DFT results

crystal, functional, remark, "ΔWF on adsorption, 1.16 nm² per adsorbate [eV]"
SiH₃SiH₂SiH₂(ads) on the mixed Sc–Si termination of ScSi(010) (unit cell edges c < a < b), rev-vdW-DF2, an adsorbate has partly split, 0.91